In-site Fe near the a-HfO2/a-In2O3 interface, a-In2O3 side of interface 1, d = 3.0 Å by TASK (remark: one site in one model; a metastable level in HSE06; the glass itself may hold the carrier; includes a wider rearrangement of the stack; involves a charge at which the stack's own anions bond to each other) → (+2/+1) charge transition level above the VBM of amorphous In2O3 1.03 eV